Computed values

CuAsSe<sub>2</sub> in No. 62, two-dimensional (2D) nanosheet, layer count 1 by r2SCAN+rVV10 → electron affinity 4.52 eV
MgCd4S5 in R3m, (11-20) surface, 8.2 Å film by GGA-PBEsol → electron affinity 4.20 eV
Hg<sub>2</sub>Cd<sub>3</sub>SeTe<sub>4</sub> in No. 160, (11-20) slab, 4.5 Å slab by BEEF-vdW → electron affinity 3.91 eV
Ga<sub>3</sub>P<sub>2</sub>As in No. 12, (100) slab, 11.8 Å slab by GGA-PBEsol → electron affinity 4.04 eV
ScBr<sub>3</sub>, Se<sub>Br</sub> center in a sheet, 16.7% Se substitution by r2SCAN+D3(BJ)-ATM → electron affinity 6.03 eV
K2NiF4-type Ca<sub>2</sub>SiO<sub>4</sub>, (100) slab, 8.9 Å slab by DFT-LDA → electron affinity 1.32 eV
Ba<sub>3</sub>Se<sub>2</sub>Po in No. 164, (10-10) slab, 12.3 Å slab by HISS+SOC → electron affinity 2.50 eV
Mo<sub>2</sub>SSe<sub>2</sub>Te, neutral Vac<sub>Se</sub> center (site 1 of 2) in a sheet, 36-atom supercell by DFT-LDA (remark: doubtful) → electron affinity 4.17 eV
Cd3Se2Te in Imm2, (100) surface, 13.2 Å film by HISS → electron affinity 4.07 eV
Pt<sub>2</sub>SSe<sub>3</sub>, neutral Vac<sub>Pt</sub> center (next to 2 S and 4 Se) in a sheet, 24-atom supercell by GGA-PBEsol → electron affinity 4.97 eV
GaAgOS in No. 14, (001) slab, 14.6 Å slab by DFT-LDA → electron affinity 5.03 eV
ZnTeMoO<sub>6</sub> in No. 18, two-dimensional (2D) nanosheet, layer count 1 by r2SCAN+rVV10 → electron affinity 4.77 eV